DFT results

- ThTe2I2 (C2/m), (110) surface, top layer I, then Te, from the bulk band edges: HSE06 E_vac − E_CBM 4.86 eV
- Sr2Bi2O5 (P21/m), (001) surface, ending in Bi over 2 O, from the bulk band edges: r²SCAN E_vac − E_CBM 2.18 eV
- Ca2SnS4 (Pnma), (100) surface, top layer Ca, then 2 S, from the bulk band edges: r²SCAN+rVV10 E_vac − E_CBM 4.06 eV
- WO3 (Pbcm), (100) surface, ending in half a plane of O over W, from the bulk band edges: r²SCAN E_vac − E_CBM 6.28 eV [measured: WO3 (P21/c): electron affinity = 6.4 eV]